r2SCAN meta-GGA run on Sr2ZrTiO6 (strontium zirconium titanium oxide) [No. 123] finished: volume = 13.2 Å³/atom